Calculated properties

B2GP-PLYP-D3(BJ)//ωB97X-D3(BJ) run on gas-phase dissociative ionization e⁻ + PH2Me → PH2⁺ + CH3 + 2 e⁻ (remark: not checked against measurements) finished: thermochemical reaction threshold ΔE(0 K) = 12.71 eV
PBE0-D3(BJ)//ωB97X-D3(BJ) run on reaction AsFBr2(g) + e⁻ → AsBr2⁺(g) + F⁻(g) + e⁻ (remark: not checked against measurements) finished: thermochemical reaction threshold ΔE(0 K) = 9.48 eV
PBE0-D3(BJ)//ωB97X-D3(BJ) run on the gas-phase dissociative electron attachment e⁻ + Ti(vinyl)(OMe)3 → Ti(OMe)3⁻ + C2H3 (remark: not checked against measurements) finished: thermochemical reaction threshold ΔE(0 K) = 2.77 eV
B2GP-PLYP-D3(BJ)//ωB97X-D3(BJ) run on gas-phase dissociative ionization e⁻ + SiF2(OtBu) → SiF2 + OtBu⁺ (rearranged) + 2 e⁻ (remark: not checked against measurements) finished: thermochemical reaction threshold ΔE(0 K) = 8.86 eV
CCSD(T)//ωB97X-D3(BJ) run on gas-phase DEA reaction GeCl(OH) + e⁻ → Ge(OH) + Cl⁻ (remark: not checked against measurements) finished: thermochemical reaction threshold ΔE(0 K) = 0.73 eV
PBE0-D3(BJ)//ωB97X-D3(BJ) run on the gas-phase ion-pair formation e⁻ + MoSCl4 → MoSCl3⁺ + Cl⁻ + e⁻ (remark: not checked against measurements) finished: thermochemical reaction threshold ΔE(0 K) = 6.88 eV
ωB97M-V//ωB97X-D3(BJ) run on gas-phase dissociative electron attachment e⁻ + Pd(acac) → Pd + acac⁻, acac: acetylacetonato (remark: not checked against measurements) finished: thermochemical reaction threshold ΔE(0 K) = -0.33 eV
PBE0-D3(BJ)//ωB97X-D3(BJ) run on polar dissociation of an isolated Mo(CO)(PH3) molecule to Mo(CO)⁻ and PH3⁺ by electron impact (remark: not checked against measurements; a ground state's spin is unsure; the neutral has a lower form) finished: thermochemical reaction threshold ΔE(0 K) = 10.13 eV
CCSD(T)//ωB97X-D3(BJ) run on the gas-phase dissociative ionization e⁻ + AsH2(OMe) → AsH2 + OCH3⁺ (rearranged) + 2 e⁻ (remark: not checked against measurements) finished: thermochemical reaction threshold ΔE(0 K) = 10.01 eV
ωB97M-V//ωB97X-D3(BJ) run on reaction AsClBr2(g) + e⁻ → AsBr2⁺(g) + Cl⁻(g) + e⁻ (remark: not checked against measurements) finished: thermochemical reaction threshold ΔE(0 K) = 7.91 eV
PBE0-D3(BJ)//ωB97X-D3(BJ) run on gas-phase ion-pair formation e⁻ + SnMeF3 → SnMeF2⁺ + F⁻ + e⁻ (remark: not checked against measurements) finished: thermochemical reaction threshold ΔE(0 K) = 9.85 eV
B2GP-PLYP-D3(BJ)//ωB97X-D3(BJ) run on the gas-phase dissociative electron attachment e⁻ + Ge(iPr)Cl3 → GeCl3⁻ + iPr (remark: not checked against measurements) finished: thermochemical reaction threshold ΔE(0 K) = -0.62 eV
ωB97M-V//ωB97X-D3(BJ) run on gas-phase dissociative ionization e⁻ + AcOtBu → (CH3)3COCO + CH3⁺ + 2 e⁻, parent molecule: tert-butyl acetate finished: thermochemical reaction threshold ΔE(0 K) = 13.71 eV
PBE0-D3(BJ)//ωB97X-D3(BJ) run on the gas-phase dissociative electron attachment e⁻ + CrO2H(OiPr) → CrO2(OiPr) + H⁻ (remark: not checked against measurements; the double hybrid and the other functionals disagree) finished: thermochemical reaction threshold ΔE(0 K) = 1.53 eV
PBE0-D3(BJ)//ωB97X-D3(BJ) run on gas-phase dissociative electron attachment e⁻ + Ta(O)H(OiPr)2 → TaH(OiPr)2⁻ + O (remark: not checked against measurements) finished: thermochemical reaction threshold ΔE(0 K) = 8.06 eV
ωB97M-V//ωB97X-D3(BJ) run on Co(CO)2(NH3)⁻ + NO channel of dissociative attachment to Co(CO)2(NO)(NH3) in the gas phase (remark: not checked against measurements; the double hybrid and the other functionals disagree; spin-contaminated) finished: thermochemical reaction threshold ΔE(0 K) = 1.62 eV
CCSD(T)//ωB97X-D3(BJ) run on the gas-phase ion-pair formation e⁻ + Al(NMe3) → Al⁻ + NMe3⁺ + e⁻ (remark: not checked against measurements) finished: thermochemical reaction threshold ΔE(0 K) = 8.04 eV
B2GP-PLYP-D3(BJ)//ωB97X-D3(BJ) run on the gas-phase dissociative electron attachment e⁻ + InF3(NHMe2) → InF2(NHMe2)⁻ + F (remark: not checked against measurements) finished: thermochemical reaction threshold ΔE(0 K) = 2.39 eV
ωB97M-V//ωB97X-D3(BJ) run on the gas-phase dissociative electron attachment e⁻ + BMeF → BF + CH3⁻ (remark: not checked against measurements) finished: thermochemical reaction threshold ΔE(0 K) = 2.00 eV
r2SCAN-D4//ωB97X-D3(BJ) run on dissociative attachment process e + WHF3 → F + WHF2⁻ in the gas phase (remark: not checked against measurements; a ground state's spin is unsure) finished: thermochemical reaction threshold ΔE(0 K) = 4.63 eV
ωB97M-V//ωB97X-D3(BJ) run on reaction IrOF2(g) + e⁻ → IrOF⁺(g) + F⁻(g) + e⁻ (remark: not checked against measurements) finished: thermochemical reaction threshold ΔE(0 K) = 10.50 eV
r2SCAN-D4//ωB97X-D3(BJ) run on Ru(CO)4⁺ + H + 2e⁻ channel in electron ionization of gaseous RuH(CO)4 (remark: not checked against measurements) finished: thermochemical reaction threshold ΔE(0 K) = 10.07 eV
CCSD(T)//ωB97X-D3(BJ) run on gas-phase dissociative electron attachment e⁻ + Sn(NMe2) → Sn + NMe2⁻ (remark: not checked against measurements; an atom's spin-orbit lowering may be too small) finished: thermochemical reaction threshold ΔE(0 K) = 2.07 eV
CCSD(T)//ωB97X-D3(BJ) run on gas-phase DEA reaction SiH3O + e⁻ → SiH3 + O⁻, parent molecule: siloxy radical (remark: not checked against measurements) finished: thermochemical reaction threshold ΔE(0 K) = 3.12 eV
PBE0-D3(BJ)//ωB97X-D3(BJ) run on polar dissociation of an isolated Rh(C2H4)2 molecule to Rh(C2H4)⁻ and C2H4⁺ by electron impact (remark: not checked against measurements) finished: thermochemical reaction threshold ΔE(0 K) = 11.26 eV
ωB97M-V//ωB97X-D3(BJ) run on gas-phase dissociative ionization e⁻ + Rh(EtCp)(CO)2 → Rh(CO)2 + EtCp⁺ + 2 e⁻ (remark: not checked against measurements; a ground state's spin is unsure) finished: thermochemical reaction threshold ΔE(0 K) = 11.66 eV
PBE0-D3(BJ)//ωB97X-D3(BJ) run on gas-phase dissociative ionization e⁻ + SiCl2(SMe) → SiCl(SMe) + Cl⁺ + 2 e⁻ (remark: not checked against measurements) finished: thermochemical reaction threshold ΔE(0 K) = 15.95 eV
ωB97M-V//ωB97X-D3(BJ) run on the gas-phase ion-pair formation e⁻ + Co(CO)2(NO) → Co(CO)(NO)⁻ + CO⁺ + e⁻ (remark: not checked against measurements; spin-contaminated) finished: thermochemical reaction threshold ΔE(0 K) = 13.92 eV
PBE0-D3(BJ)//ωB97X-D3(BJ) run on gas-phase DEA reaction MoSF4 + e⁻ → MoF4 + S⁻ (remark: not checked against measurements) finished: thermochemical reaction threshold ΔE(0 K) = 1.57 eV
CCSD(T)//ωB97X-D3(BJ) run on the gas-phase dissociative ionization e⁻ + GaF2I → GaF2⁺ + I + 2 e⁻ (remark: not checked against measurements) finished: thermochemical reaction threshold ΔE(0 K) = 12.18 eV
ωB97M-V//ωB97X-D3(BJ) run on dissociative attachment process e + TiI4 → I + TiI3⁻ in the gas phase (remark: not checked against measurements; unsure, as CCSD(T) disagrees) finished: thermochemical reaction threshold ΔE(0 K) = -0.80 eV
B2GP-PLYP-D3(BJ)//ωB97X-D3(BJ) run on C2H2⁺ + H + 2e⁻ channel in electron ionization of gaseous C2H3, parent molecule: vinyl radical (remark: not checked against measurements) finished: thermochemical reaction threshold ΔE(0 K) = 12.70 eV